{"formula": "TiTe3", "sg": "P21/m", "xc": "r²SCAN+rVV10", "E_exf per unit area [meV/Å²]": 25.34}
{"formula": "In17TcSe27", "sg": "P1", "xc": "r²SCAN+rVV10", "E_form [eV atom⁻¹]": -0.6}
{"formula": "Al16Ti7OsO40", "sg": "Fmm2", "xc": "DFT (r2SCAN)", "calculated density [g/cm3]": 4.06, "E_hull (compound itself excluded from the hull) [meV per atom]": 47, "E_coh per atom [eV atom⁻¹]": 6.47}
{"formula": "Ho3AlN (100) surface", "sg": "Pm-3m", "xc": "DFT (r2SCAN)", "surface energy γ [J m⁻²]": 1.2}
{"formula": "AgScSe2 (10-11) surface", "sg": "P-3m1", "xc": "r²SCAN+rVV10", "surface energy γ [J m⁻²]": 0.6}
{"formula": "Tl-2201 (Tl2Ba2CuO6)", "sg": "I4/mmm", "xc": "DFT (r2SCAN)", "net magnetic moment μ [μ_B/atom]": 0.0}
{"formula": "La9In4", "sg": "I4/m", "xc": "DFT (r2SCAN)", "remark": "the magnetic order is undecided", "largest atom-resolved magnetic moment [μ_B]": 0.09, "μ_0M_s [T]": 0.02, "absolute DOS spin polarization at EF [%]": 14}
{"formula": "ordered Mg0.8Zn0.2Se", "sg": "Cmc21", "xc": "DFT (r2SCAN)", "E_form [eV atom⁻¹]": -1.3}
{"formula": "GaAl2Te3", "sg": "C2/m", "xc": "DD-RSH-CAM with spin-orbit coupling", "theoretical DD-RSH-CAM minimum direct gap minus fundamental gap [eV]": 0.14}
{"formula": "KLaW2O8", "sg": "C2/m", "xc": "r²SCAN+rVV10", "DOS effective mass of electrons mde [m_0]": 8.93, "hole density-of-states effective mass [m_0]": 7.69, "closest approach in energy of the next band to the lowest conduction band in the vicinity of the CBM [eV]": 0.00, "effective electron mass mn* in the direction of lowest mass [m_0]": 5.08, "maximum directional electron effective mass [m_0]": 9.29, "magnitude of the exchange splitting of the conduction band edge [eV]": 0.00}
{"formula": "ordered Mg2.5Zn0.5N2", "sg": "Pmmn", "case": "H interstitial defect", "xc": "r²SCAN, against HSE06's band edges", "formation energy of interstitial H⁺ with the Fermi level at the valence band maximum [eV]": -1.00}
{"formula": "Lu3SbSe2", "sg": "P-3m1", "xc": "r²SCAN+rVV10", "elastic shear modulus [GPa]": 41, "Young's modulus [GPa]": 107}
{"formula": "CaLa2Se4", "sg": "I-42d", "xc": "G0W0 with spin-orbit coupling", "theoretical Eg [eV]": 3.0}
{"formula": "La2Ir2Cu", "sg": "Immm", "xc": "DFT (r2SCAN)", "calculated density [g/cm3]": 11.27, "E_hull (compound itself excluded from the hull) [meV per atom]": 32, "E_coh per atom [eV atom⁻¹]": 5.82, "density of states at the Fermi energy [per eV per atom]": 0.56}
{"formula": "Sr4GaSb (114) surface", "sg": "Pnma", "xc": "r²SCAN+rVV10", "remark": "perhaps lowered by a distortion", "surface energy γ [J m⁻²]": 0.7}
{"formula": "BaPbCl2F2", "sg": "P4mm", "case": "(001) surface", "xc": "DFT (r2SCAN)", "surface energy γ [J m⁻²]": 0.2}